According to optB88-vdW//rev-vdW-DF2, N2H4(ad) → NH2NH(ad) + H(ad) on EtCp/Rh(111) (EtCp precoverage 1.9 × 10¹⁴ cm⁻²) (cell cross-section 1.57 nm^2) (remark: the same calculation in rev-vdW-DF2 missed its lab check on clean surfaces' barriers; any barrier to entering the layer is left out) has a saddle-point energy with respect to the gaseous reactant of -0.27 eV.
At the HISS level, interstitial H near the interface of SiO2 on Si(110) (1.3 Å into the amorphous SiO2 from interface 1, bonded to 2 Si at charge +1, bonded to 1 Si at charge -1) (remark: one site in one model; its rebonding leaves an atom further out short of a bond; its depth differs with its charge; the same calculation in HSE06 missed its lab check) shows an effective U for charge state 0 of -0.20 eV.
According to DD-PBE0, an O vacancy holding one H in amorphous In-W oxide (In:W = 14:1) (averaged across sites) (remark: a learned potential made the glass; not checked against measurements; single trapped electrons weren't searched, and may be lower in hybrids; some of its traps are shallow in r2SCAN, and may ionise in a larger cell; leaves out sites that trap nothing; at some sites another trap is over 1 eV lower) has a (+/−) CTL below the CBM of -0.90 eV and a depth of the ε(+1/-1) transition level below the CBM, after any downhill hop at each charge of -0.98 eV.
At the DFT-r2SCAN level, a S–S defect pair (S_O–S_O) in monoclinic HfO2 (charge state 0, at the O site coordinated by 3 Hf at 2.04–2.14 Å) (remark: such values missed their lab check) shows an initial-state ΔEB(O 1s) w.r.t. perfect crystal (one atom at r = 3.8 Å from defect center, higher-valued of 2 site types at this r) of -0.01 eV, an O 1s initial-state CLS (binding-energy scale, perfect-crystal reference) of one atom at a distance of 4.0 Å from the defect centre of -0.07 eV, an O 1s initial-state CLS (binding-energy scale, perfect-crystal reference) of one atom at a distance of 4.1 Å from the defect centre of -0.17 eV and an O 1s initial-state CLS (binding-energy scale, perfect-crystal reference) of one atom at a distance of 5.8 Å from the defect centre of 0.25 eV.
According to DFT-HSE06, interstitial O near the interface of amorphous HfO2 on amorphous InGaZn4O7 (2.4 Å into the amorphous HfO2 from interface 1, bonded to 3 Hf + 1 O at charge +2, bonded to 4 Hf at charge -2) (remark: one site in one model; one charge is only metastable; includes a wider rearrangement of the stack; the defect moves or rebonds away from this site; not converged with the cell's size; this method missed its lab check; includes rebonding) has a ΔQ between the relaxed geometries of charge states 0 and -1 of 24.4 amu^½ Å.
At the PBE0-D3(BJ)//ωB97X-D3(BJ) level, the gas-phase conversion of Ta(CH3)3Cl2 to Ta(CH3S)(CH3)2Cl2 via protonolysis by CH3SH with release of CH4 (remark: the same calculation in ωB97M-V missed its lab check on activation energies) shows an activation enthalpy ΔH‡ at 298 K for the singlet pathway from isolated reactants of 42.8 kJ mol⁻¹.
At the HSE06 (relaxed in HSE06) level, V_O in amorphous In-Hf-O (In:Hf = 5:1 at. ratio) (averaged across sites) (remark: a learned potential made the glass; not checked against measurements) shows an Em,min for one vacancy hop, q = +2 of 0.51 eV.
At the ωB97X-D3(BJ) level, gaseous Hf(CH3)2I2 shows a permanent electric dipole moment (μ) of 1.49 D.
According to HSE06 on r2SCAN geometries, an O atom (bonded to 3 In and 1 Ga; 3.28 Å from the defect) at interstitial H (charge -1; as H on metal; nearest metals In at 1.9 Å, In at 2.0 Å, Zn at 2.7 Å, Ga at 2.9 Å and In at 3.4 Å) in amorphous oxide with a metal composition of In:Ga:Zn = 3:1:1 (remark: such values missed their lab check; a learned potential made the glass; usually not the lowest form at this charge) has a ¹⁷O quadrupole coupling constant (C_Q) of 3.93 MHz.
At the rev-vdW-DF2 level, EtOH adsorbed on bare Ni(100) (coverage 1.04 per nm², intact) (remark: the same calculation in r2SCAN+rVV10 missed its lab check) shows an adsorption energy E_ads (negative = exothermic) of -0.74 eV.
According to r2SCAN+rVV10 with PBEsol's Born charges and ε∞, the 8-formula-unit perovskite SrTiO3 cell containing 1 In and 1 Nb in place of Ti atoms (0 K clamped monodomain response, lowest-energy atomic arrangement found, zero-stress geometry in P1, axes apc ≤ bpc ≤ cpc) (remark: this method missed its lab check; functionals disagree over twofold along one direction; the cell is polar, so this may be a frozen ferroelectric's response; omits the quantum motion that keeps real SrTiO3 non-polar) has a min. principal dielectric constant (static) of 63.2, a median eigenvalue of the static permittivity tensor εs of 172 and a maximum principal static relative permittivity of 216.
At the r2SCAN+rVV10 on r2SCAN geometries level, an extra Cd atom in porous organosilicate glass (SiCOH) with two methyl groups to three Si (charge +1, Fermi level at mid-gap, mean over cells' lowest sites) (remark: not checked against measurements; the glass is a bond-switching model) shows an E_sol vs. bulk Cd of 2.12 eV and an insertion energy relative to an isolated Cd atom of 0.79 eV.
At the DFT-PBEsol level, randomly distributed Pt vacancies in PtAl2 (space group Fm-3m, no. 225) (concentration 17% on the platinum sublattice, 5.8 per 100 sites overall) shows an atomic RMSD from ideal lattice sites of 0.10 angstrom and an ε₁,max over all cells, relative to the perfect crystal at equal volume, ±2 points of 0.8 %.
According to RPBE//rev-vdW-DF2, atomic N adsorbed on Ru(0001) precovered with 9.8 CO per nm² (1.02 nm² cell) (remark: the same calculation in rev-vdW-DF2 missed its lab check on clean surfaces) has an energy of formation from NH3(g) and H2(g) of 0.76 eV and an E_ads − E_ads(clean surface), positive if weaker of 0.70 eV.
At the LAK on r2SCAN geometries level, a Zn atom (bonded to 4 O at 1.91 to 2.10 Å) in amorphous Ga-Zn oxide (Ga:Zn = 1:5) (defect-free, quenched sample 6) (remark: such values missed their lab check; a learned potential made the glass) shows an electric quadrupole interaction constant C_Q(⁶⁷Zn) of 19.3 MHz.
According to optB88-vdW//rev-vdW-DF2, the reaction HCHO* → CH2* + O* on Mo(110) precovered with 3.6 PF3 per nm² (1.12 nm² cell) (remark: the same calculation in rev-vdW-DF2 missed its lab check on clean surfaces' barriers) has an activation barrier relative to the adsorbed reactant of 0.43 eV, a reverse activation barrier from the separately adsorbed products of 1.99 eV and a difference in gas-referenced transition-state energy between the covered and clean surfaces (covered − clean) of -0.05 eV.
At the DFT-r2SCAN level, a Ga atom (bonded to 5 O; 3.79 Å from the defect) at interstitial H (charge -1; as H on metal; nearest metals Zn at 1.7 Å, Ga at 1.8 Å, In at 2.6 Å, Ga at 3.0 Å and Zn at 3.0 Å) in amorphous oxide with a metal composition of In:Ga:Zn = 2:1:3 (remark: such values missed their lab check; a learned potential made the glass; usually not the lowest form at this charge) shows a nuclear quadrupole coupling constant C_Q of ⁷¹Ga of 11.1 MHz and a quadrupolar asymmetry of 0.78.
According to ωB97M-V//ωB97X-D3(BJ), the gas-phase reaction of Co(CH2CHCH2)(CO)2 with CH3OH giving the oxidative-addition product CoH(CH2CHCH2)(CH3O)(CO)2 (remark: this method missed its lab check on activation energies) has an activation enthalpy ΔH‡ at 298 K for the singlet pathway from isolated reactants of 128.0 kJ mol⁻¹.
At the DD-PBE0 on r2SCAN geometries level, interstitial Co in amorphous MgSiO3 (total charge +3, EF halfway between the band edges, sample mean over cells with the metal at each cell's lowest-energy site) (remark: not checked against measurements; a learned potential made the glass) shows an insertion energy relative to an isolated Co atom of -0.98 eV.
At the DFT-HSE06 level, an Au substitutional on Si (Au_Si) in 4H-SiC (4H polytype, charge +1, spin 1, on the hexagonal site of Si, about Cs symmetry, nucleus: Si with 4 C at 1.86 to 1.89 Å, 3.78 Å from the atom with the most spin, mean of 2 alike) (remark: the ground state is unsure; the isotropic part lacks core polarization) shows a smallest-magnitude principal value of the ²⁹Si hyperfine tensor of 9.63 MHz, a ²⁹Si principal hyperfine coupling constant (intermediate in magnitude) of 10.1 MHz and a largest-magnitude principal value of the ²⁹Si hyperfine tensor of 10.2 MHz.
At the r2SCAN+rVV10 level, the reaction O-Y(MeCp)2* + H2O → O-Y(MeCp)(OH)* + MeCpH (co-reactant's ligand exchange; following O-H* + Y(MeCp)3 → O-Y(MeCp)2* + MeCpH; the grafted Y is bonded to one O and one OH of the surface) on α-cristobalite SiO2(101) with a single-silanol density of 4.9 nm⁻² (slab area 1.63 nm² per cell) shows a theoretical pre-reaction bandgap of the thin slab with surface states included of 3.89 eV and a theoretical band gap of the thin slab at the transition state (surface states included) of 3.55 eV.
According to r2SCAN+rVV10, an unsupported 6-cation-layer slab model of the rutile (P42/mnm) TiO2 (110) surface (2×1 cell, bare faces, 2 aluminum in place of titanium and 1 oxygen vacancy per 38 Å² cell, dopants in the first cation layer from the surface) (remark: not checked against measurements) has a solution energy (taking up corundum and giving off rutile TiO2) of 0.882 eV per Al and a change in E_vac(dopant side) − E_vac(far side) due to doping of -0.40 eV.
According to DFT-r2SCAN, an In atom (bonded to 5 O; 3.77 Å from the defect) at interstitial H (charge +1; as a hydroxyl; nearest metals In at 2.4 Å, In at 2.6 Å, Ga at 2.8 Å, In at 2.8 Å and In at 3.0 Å) in amorphous In-Ga oxide (In:Ga = 3:1) (remark: not checked against measurements; a learned potential made the glass; includes a lasting rearrangement of the glass; without the cell's charged background, about 0.2 eV higher per unit of positive charge; with the core hole its sign may differ) has an In 1s XPS binding energy shift (initial-state approximation) referenced to the mean of all In sites in the defect-free film of -0.24 eV and an initial-state chemical shift of the In 1s XPS binding energy from the same atom's defect-free value of -0.20 eV.
According to DFT-r2SCAN, an O atom (bonded to 1 In, 1 Ga and 2 Zn; 3.60 Å from the defect) at an O vacancy (charge +2; the missing O was bonded to 1 In, 1 Ga and 2 Zn; nearest metals Zn at 2.2 Å, Zn at 2.4 Å, Ga at 2.5 Å, In at 2.6 Å and Ga at 3.5 Å) in amorphous form of InGaZnO4 (remark: not checked against measurements; a learned potential made the glass; without the cell's charged background, about 0.2 eV higher per unit of positive charge; with the core hole its sign may differ) has an O 1s XPS binding energy shift (initial-state approximation) referenced to the mean of all O sites in the defect-free film of 0.30 eV and an initial-state chemical shift of the O 1s XPS binding energy from the same atom's defect-free value of 0.07 eV.